Computed values

## Ti4CrN4 in I4/m, tetragonal
HSE03 results
DOS within ~0.4 eV of EF: 0.377 states/eV per atom
spin polarization P close to the Fermi level: -19.54 %
maximum atom-resolved spin moment: 2.520 Bohr magnetons

## PtTeSe4 in C2/m, monoclinic, P_Se center (2-fold site), site fraction 1/24
r2SCAN+D3(BJ) results
DOS within ~0.4 eV of EF: 0.338 states/eV per atom